* α-cristobalite SiO2(101) with 4.9 single silanols per nm², band of the Si-O stretch of OH bonded to Hf and Si (mixed with the motion of the slab's own bonds; one mode per cell) at the reacting site after the step B-O-H* + HfCl4 → B-O-HfCl3* + HCl (earlier: BCl3 binds at O-H and loses Cl as HCl, then H2O replaces the grafted group's Cl with OH, releasing HCl (twice)), 1.6 nm² cell: PBEsol (remark: not checked against measurements; the product may have lower forms) IR intensity per cell with the field normal to the surface 150 km/mol
* β-Si3N4(10-10) with 4.5 NH2 and 4.5 NH per nm², band of the free N-H stretch of hydrogen-bonded NH2 bonded to Hf and Si (one mode per cell) at the reacting site after the step N-H* + HfCl4 → N-HfCl3* + HCl, 1.3 nm² cell: PBEsol (remark: not checked against measurements; the product may have lower forms) IR intensity per cell with the field normal to the surface 0.5 km/mol